Simulation summary

At the r2SCAN on r2SCAN+rVV10 geometries level, a free-standing (011) film of 8 cation layers cut from monoclinic (P21/c) ZrO2 (with 2 H2O taken up on each face per 38 Å² cell) (remark: the same calculation in r2SCAN+rVV10 missed its lab check) shows a surface energy (mean of both faces, relative to the crystal and free H2O at 0 K) of 0.15 J/m2 and an energy change from the bare film (per H2O taken up, negative if favorable) of -1.705 eV.

At the LDA on r2SCAN+rVV10 geometries level, a free-standing (-101) film of 8 cation layers cut from monoclinic (P21/c) HfO2 (with 3 NH3 taken up on each face per 35 Å² cell) (remark: not checked against measurements) shows a surface energy (mean of both faces, relative to the crystal and free NH3 at 0 K) of -0.02 J/m2, an energy relative to the bulk monoclinic (P21/c) phase and free NH3 at 0 K of -6.3 meV per cation and an energy change from the bare film (per NH3 taken up, negative if favorable) of -1.253 eV.

At the PBEsol on r2SCAN+rVV10 geometries level, a freestanding (110)-oriented Hf0.5Zr0.5O2 thin film 8 cation layers thick, cut from the ferroelectric orthorhombic Pca2_1 phase (polarization along c, alternating Hf/Zr cation planes, biaxially strained by +1.5%, bare surfaces) (remark: not checked against measurements) shows a surface energy (mean of both faces, relative to the equally strained crystal) of 1.52 J/m2, an energy relative to the bulk monoclinic (P21/c) phase without strain of 527.6 meV per cation, an energy of the equally strained crystal that it was cut from relative to the bulk monoclinic (P21/c) phase without strain of 78.2 meV per cation and a magnitude of the difference between its faces' vacuum levels of 0.00 eV.